r2SCAN+U predicts that La3Cr2AmV2O12 [P2] has an E(VB) − E(VB−1) in the spin channel of the valence-band maximum of 0.02 eV.

r2SCAN+U gives CsNa2CrO4 [I-42m] an E(VB) − E(VB−1) in the spin channel of the valence-band maximum of 2.14 eV.

r2SCAN+U predicts that Mn(BF4)2 [Pnma] has an E(VB) − E(VB−1) in the spin channel of the valence-band maximum of 0.00 eV.

r2SCAN+U predicts that Mn4Nb2O9 [Cc] has an E(VB) − E(VB−1) in the spin channel of the valence-band maximum of 0.03 eV.

r2SCAN+rVV10 gives CsHg2PuCl8 [P-1] an E(VB) − E(VB−1) in the spin channel of the valence-band maximum of 0.16 eV and a ΔE to VB top of opposite spin of 2.15 eV.

r²SCAN gives Na3LiTc2O6 [C2/m] an E(VB) − E(VB−1) in the spin channel of the valence-band maximum of 0.06 eV.

r²SCAN predicts that Tl2AmP4O12 [I-4] has an E(VB) − E(VB−1) in the spin channel of the valence-band maximum of 0.05 eV.

r²SCAN gives LaCmS3 [Pnma] an E(VB) − E(VB−1) in the spin channel of the valence-band maximum of 0.00 eV.

r2SCAN+rVV10 gives Li2TcBr6 [R-3] an E(VB) − E(VB−1) in the spin channel of the valence-band maximum of 0.02 eV.

r2SCAN+rVV10 gives LiPbPuBr6 [P-31c] an E(VB) − E(VB−1) in the spin channel of the valence-band maximum of 0.00 eV and a ΔE to VB top of opposite spin of 1.15 eV.

r2SCAN+U gives CsCrAs2O7 [P21/c] an E(VB) − E(VB−1) in the spin channel of the valence-band maximum of 0.00 eV.

r²SCAN predicts that MnScGaS4 [Pnma] has an E(VB) − E(VB−1) in the spin channel of the valence-band maximum of 0.00 eV.

r2SCAN+rVV10 gives CsGdMgSe3 [Cmcm] an E(VB) − E(VB−1) in the spin channel of the valence-band maximum of 0.00 eV.

r2SCAN+rVV10 predicts that Na2Y2NpSe6 [C2/m] has an E(VB) − E(VB−1) in the spin channel of the valence-band maximum of 0.00 eV.

r2SCAN+U predicts that NaCeMnWO6 [R3m] has an E(VB) − E(VB−1) in the spin channel of the valence-band maximum of 0.17 eV.

r²SCAN gives CaPtGeO6 [P-31c] an E(VB) − E(VB−1) in the spin channel of the valence-band maximum of 0.24 eV.

r2SCAN+U predicts that Cs3UF6 [C2/m] has an E(VB) − E(VB−1) in the spin channel of the valence-band maximum of 0.00 eV.

r2SCAN+U predicts that Sr6Co4O13 [C2/m] has an E(VB) − E(VB−1) in the spin channel of the valence-band maximum of 0.00 eV.

r2SCAN+U gives NiVAsO6 [P-31c] an E(VB) − E(VB−1) in the spin channel of the valence-band maximum of 0.02 eV.

r2SCAN+rVV10 predicts that Rb3PaPu3Se8 [R-3m] has an E(VB) − E(VB−1) in the spin channel of the valence-band maximum of 0.60 eV and a ΔE to VB top of opposite spin of 1.88 eV.

r²SCAN gives AgMgF6 [P-1] an E(VB) − E(VB−1) in the spin channel of the valence-band maximum of 0.40 eV.

r2SCAN+rVV10 gives Fr2VS2 [Ibam] an E(VB) − E(VB−1) in the spin channel of the valence-band maximum of 0.00 eV.

r2SCAN+U predicts that K4Mn2O7 [C2/m] has an E(VB) − E(VB−1) in the spin channel of the valence-band maximum of 0.02 eV.

r2SCAN+rVV10 predicts that CsCuMnSe2 [Cmme] has an E(VB) − E(VB−1) in the spin channel of the valence-band maximum of 0.00 eV.

r2SCAN+rVV10 predicts that TlGdZnSe3 [Cmcm] has an E(VB) − E(VB−1) in the spin channel of the valence-band maximum of 0.31 eV.

r2SCAN+U gives K3Ba2UO6 [C2/m] an E(VB) − E(VB−1) in the spin channel of the valence-band maximum of 1.40 eV and a ΔE to VB top of opposite spin of 1.41 eV.

r²SCAN gives Lu2MnS4 [Fd-3m] an E(VB) − E(VB−1) in the spin channel of the valence-band maximum of 0.00 eV.

r2SCAN+U gives Na3Fe(PO4)2 [C2/c] an E(VB) − E(VB−1) in the spin channel of the valence-band maximum of 0.00 eV.

r2SCAN+rVV10 predicts that K3NaNp2S6 [C2/m] has an E(VB) − E(VB−1) in the spin channel of the valence-band maximum of 0.00 eV.

r2SCAN+rVV10 predicts that Tl2SrNpS4 [P2/m] has an E(VB) − E(VB−1) in the spin channel of the valence-band maximum of 0.36 eV.

r²SCAN predicts that CmZnSbO [P4/nmm] has an E(VB) − E(VB−1) in the spin channel of the valence-band maximum of 0.00 eV.

r2SCAN+U predicts that CsCeSn2Cl8 [P-1] has an E(VB) − E(VB−1) in the spin channel of the valence-band maximum of 0.83 eV and a ΔE to VB top of opposite spin of 0.82 eV.